First-principles data

otherwise clean InAs(111)B-2×2, reaction H* → H(g) (desorption of a radical) at a surface As adatom, a neighbouring As bears nothing, 1.92 nm² cell; r2SCAN+rVV10 (remark: not checked against measurements; includes a rearrangement of the surface; the surface rearranged as it relaxed); desorption energy 1.37 eV
2×2-reconstructed InN(0001) surface with N adatoms and H coverage, reaction H* → H(g) (desorption of a radical) at a surface N adatom, periodic surface cell, 1.30 nm²; HSE06-D3(BJ)//r2SCAN+rVV10 (remark: not checked against measurements); desorption energy 4.86 eV
H-covered (110) surface of diamond, reaction H* → H(g) (desorption of a radical) at a surface C atom, periodic surface cell, 1.07 nm²; ωB97M-V//r2SCAN+rVV10 (remark: not checked against measurements); desorption energy 4.49 eV